{"formula": "cubic WFe₂Al", "sg": "Fm3̄m, no. 225", "xc": "DFT (PBEsol)", "remark": "not the ground state", "density of states within about 0.2 eV of the Fermi energy [states/eV per atom]": 0.798, "Fermi velocity averaged over the Fermi surface [10⁵ m/s]": 1.925, "degree of spin polarisation around EF [%]": 87.07, "largest atomic spin magnetic moment [μ_B]": 0.507}
{"formula": "Pb5C3Ge2", "sg": "R3m", "xc": "DFT (PBE)", "density of states within about 0.2 eV of the Fermi energy [states/eV per atom]": 0.249}
{"formula": "tetragonal Mn₆IrNiN₂", "sg": "P4/mmm, no. 123", "xc": "DFT (PBEsol)", "density of states within about 0.2 eV of the Fermi energy [states/eV per atom]": 1.227}
{"formula": "1T-TaS₂", "sg": "P3̄m1, no. 164", "xc": "MS2", "density of states within about 0.2 eV of the Fermi energy [states/eV per atom]": 0.457, "Fermi velocity averaged over the Fermi surface [10⁵ m/s]": 5.686}
{"formula": "hexagonal MoWP₂I₂", "sg": "P6̄m2, no. 187", "xc": "DFT-LDA", "density of states within about 0.2 eV of the Fermi energy [states/eV per atom]": 0.684}
{"formula": "tetragonal Cd₄SSeTe₂", "sg": "P4/mmm, no. 123", "xc": "r2SCAN+rVV10", "density of states within about 0.2 eV of the Fermi energy [states/eV per atom]": 0.177}
{"formula": "tetragonal Ta₂WC₃", "sg": "I4/mmm, no. 139", "xc": "AM05", "density of states within about 0.2 eV of the Fermi energy [states/eV per atom]": 0.381}
{"formula": "hexagonal AgCuN", "sg": "P6₃/mmc, no. 194", "case": "started as P63/mmc", "xc": "rSCAN", "density of states within about 0.2 eV of the Fermi energy [states/eV per atom]": 0.600}
{"formula": "hexagonal Y₂MoN₂O₂", "sg": "P6̄m2, no. 187", "case": "at 2.5 GPa", "xc": "DFT (PBE)", "density of states within about 0.2 eV of the Fermi energy [states/eV per atom]": 0.236, "degree of spin polarisation around EF [%]": -47.54}
{"formula": "tetragonal MgCuPCl", "sg": "I4̄m2, no. 119", "xc": "DFT (PBEsol)", "density of states within about 0.2 eV of the Fermi energy [states/eV per atom]": 0.465}
{"formula": "MoHfP2", "sg": "P-3m1", "xc": "DFT-LDA", "density of states within about 0.2 eV of the Fermi energy [states/eV per atom]": 0.383}
{"formula": "TiCo2", "sg": "Fd-3m", "case": "on the lattice of ZrCo2", "xc": "DFT-LDA", "density of states within about 0.2 eV of the Fermi energy [states/eV per atom]": 1.539, "largest atomic spin magnetic moment [μ_B]": 0.000}
{"formula": "orthorhombic Sn₂ZrNbO₆", "sg": "Pmm2, no. 25", "xc": "DFT (PBEsol)", "density of states within about 0.2 eV of the Fermi energy [states/eV per atom]": 0.206}
{"formula": "orthorhombic TiTaSiGe", "sg": "Pmm2, no. 25", "case": "+1.6% biaxial strain in the (010) plane", "xc": "RPBE", "density of states within about 0.2 eV of the Fermi energy [states/eV per atom]": 0.498}
{"formula": "A15 Nb₃Au", "case": "-3% uniaxial strain along [111], other dimensions held", "xc": "r2SCAN meta-GGA", "remark": "doubtful: the average over energy may be far from the value at the Fermi level itself, and can even change the other way", "density of states within about 0.2 eV of the Fermi energy [states/eV per atom]": 1.327}
{"formula": "trigonal Ti₂VS₂Se₄", "sg": "P3m1, no. 156", "xc": "PBE+D3(BJ)", "density of states within about 0.2 eV of the Fermi energy [states/eV per atom]": 0.359, "degree of spin polarisation around EF [%]": 18.02, "largest atomic spin magnetic moment [μ_B]": 0.999}
{"formula": "tetragonal Ti₂Ta₂Co₅Ni", "sg": "P4mm, no. 99", "xc": "DFT (PBEsol)", "density of states within about 0.2 eV of the Fermi energy [states/eV per atom]": 1.111, "degree of spin polarisation around EF [%]": -6.59, "largest atomic spin magnetic moment [μ_B]": 1.056}
{"formula": "RuCoNiSi6", "sg": "P3m1", "case": "+2% biaxial strain in the (0001) plane", "xc": "DFT (PBEsol)", "density of states within about 0.2 eV of the Fermi energy [states/eV per atom]": 0.371, "strain energy Es [meV per atom]": 8.731, "mean in-plane stress (negative in compression) [GPa]": 5.189}
{"formula": "tetragonal PbMoO₂S", "sg": "P4/mmm, no. 123", "xc": "WC", "density of states within about 0.2 eV of the Fermi energy [states/eV per atom]": 0.544}
{"formula": "rhombohedral MgIn", "sg": "R3̄m, no. 166", "xc": "r2SCAN meta-GGA", "density of states within about 0.2 eV of the Fermi energy [states/eV per atom]": 0.358, "Fermi velocity averaged over the Fermi surface [10⁵ m/s]": 12.53}
{"formula": "cubic SnPb", "sg": "Fm3̄m, no. 225", "case": "on the lattice of SnSb", "xc": "DFT (PBE)", "density of states within about 0.2 eV of the Fermi energy [states/eV per atom]": 0.548, "elastic constant C11 [GPa]": 130.2, "elastic constant C12 [GPa]": 21.06, "elastic constant C44 [GPa]": -0.32}
{"formula": "EuGa3Al", "sg": "I4mm", "case": "+2.4% uniaxial strain along [001], other dimensions held", "xc": "DFT (PBE)", "remark": "doubtful", "density of states within about 0.2 eV of the Fermi energy [states/eV per atom]": 0.385, "degree of spin polarisation around EF [%]": 43.77}
{"formula": "monoclinic ZrSnS₂Se₂", "sg": "Pm, no. 6", "xc": "rev-vdW-DF2", "density of states within about 0.2 eV of the Fermi energy [states/eV per atom]": 0.175}
{"formula": "TaNiH", "sg": "Cm", "case": "on the lattice of TaVH", "xc": "DFT (PBE)", "density of states within about 0.2 eV of the Fermi energy [states/eV per atom]": 0.675, "Fermi velocity averaged over the Fermi surface [10⁵ m/s]": 3.254}